Simulation summary

hybrid DFT (HSE06) run on Y5Ir4Ni(1 1 0) (P4/mmm, No. 123), t_film = 7.1 Å finished: work function φ = 3.70 eV